Computed values

1. TiHgGa2 in P4/mmm, (101) surface: r2SCAN surface energy 0.92 J m-2
2. GaSi3C3N in R3m, (01-15) surface: r2SCAN (remark: may be polar) surface energy 3.18 J m-2
3. trigonal HfMgAs2(01-13) surface in P-3m1: r2SCAN surface energy 1.00 J m-2
4. triclinic Sn2Hg3Ag4Se9(010) surface in P1: r2SCAN+rVV10 (remark: perhaps lowered by a distortion) surface energy 0.37 J m-2
5. triclinic MgCu14O16(011) surface in P-1: r2SCAN+U+rVV10 surface energy 1.26 J m-2
6. orthorhombic PdK2Te2(110) surface in Immm: r2SCAN+rVV10 surface energy 0.30 J m-2
7. ScNi4Ge2 in P42/mnm, (310) surface, no spin: r2SCAN surface energy 1.78 J m-2
8. orthorhombic CoW2VB3(131) surface in Cmcm, no spin: r2SCAN surface energy 3.57 J m-2
9. arsenopyrite-type RhSb2(010) surface: r2SCAN+rVV10 surface energy 1.29 J m-2
10. trigonal Ir16CuSr7O48(10-11) surface in P31m: r2SCAN (remark: may be polar) surface energy 0.85 J m-2
11. monoclinic ThLuLa2N4(111) surface in P2/m: r2SCAN surface energy 0.86 J m-2
12. KTlZrF8 in C2/c, (100) surface: r2SCAN surface energy 0.37 J m-2